Computed values

crystal & space group & system & theory & remark & result \\
\hline
HfAl2 & Fd-3m & Au substituting for Al, 25% Au & DFT (PBE) & - & D(E) averaged from about 0.4 eV below to about 0.4 eV above E$_{F}$ 0.639 states/eV per atom \\
C11b TaNi$_{2}$ & - & (110) surface, film thickness 11.2 Å & MACE-MPA-0 (machine-learned potential) & - & surface formation energy 1.99 J m-2 \\
orthorhombic PdAuSn$_{8}$ intermetallic & C222 & (010) surface, film thickness 5.8 Å & optB88-vdW & doubtful: it includes the strain energy of another functional's geometry & surface formation energy 0.47 J m-2 \\
w-BN & - & neutral interstitial H, simulation box of 36 atoms & DFT (PBE) & - & total magnetic moment per cell 1 μ_B; maximum spin magnetic moment on a single atom 0.614 μ_B \\
tetragonal Ti$_{2}$NbN$_{3}$ (titanium niobium nitride) & I4/mmm & (001) surface, film thickness 19.2 Å & DFT-LDA & - & E$_{vac}$ − E$_{F}$ 3.43 eV \\
α-Li$_{3}$N & - & Pb atom occupying a Li lattice site (6-fold site), 1 of 24 replaced & DFT-LDA & doubtful: it includes the strain energy of another functional's geometry & energy of substitution 2.19 eV \\
rhombohedral ordered In$_{0.5}$Al$_{0.5}$As$_{0.5}$Sb$_{0.5}$ & R3m & (11$\bar{2}$0) surface, film thickness 8.8 Å & DFT-LDA & - & electron affinity 4.31 eV \\
rhombohedral ordered Hg$_{0.4}$Zn$_{0.6}$S & R3m & - & DFT (PBEsol) & - & hole conductivity effective mass (directional harmonic mean) 0.216 m_e \\
WMo2AlN4 & Cm & (010) surface, 4.6 Å film & PET-OMAD-S (machine-learned potential) & - & surface formation energy 1.46 J m-2 \\
VAs & P63/mmc & - & optB88-vdW & - & D(E) averaged from about 0.4 eV below to about 0.4 eV above E$_{F}$ 0.887 states/eV per atom \\
SrAg4As2 & R-3m & - & DFT (PBE) & - & D(E) averaged from about 0.2 eV below to about 0.2 eV above E$_{F}$ 0.104 states/eV per atom \\
FeOCl & Pmmn & sheet, 2 layers & rev-vdW-DF2 & not the ground state & cleavage energy E$_{cl}$ 0.23 J m-2 \\